Calculations on ordered CsSnBr1.5ClI0.5 (Amm2) with SCAN (remark: doubtful: it includes the strain energy of another functional's geometry) yield a mixing enthalpy with respect to Amm2 Cs2Sn2Cl5I and Amm2 Cs2Sn2Br5I of 3.704 meV atom⁻¹.
Calculations on Cs2Sn2Br4ClI (Amm2) with LDA (remark: doubtful: the cell and its end members may not have kept one structure) yield a mixing enthalpy with respect to Amm2 Cs2Sn2Cl5I and Amm2 Cs2Sn2Br5I of -3.990 meV atom⁻¹.